DFT results

We ran TASK on an In vacancy close to the interface between HfO2 and the In-terminated InAs(001) surface (in the InAs slab, 1.0 Å away from its lower cation-terminated (001) boundary with HfO2 (interface no. 2), bonded neighbours 2 As and 2 O) (remark: one site in one model; shallow levels aren't counted; the defect moves or rebonds away from this site) and found that its stable charge state at the VBM of InAs is 3 e and its thermodynamically stable charge state at EF = E_CBM in InAs is 1 e.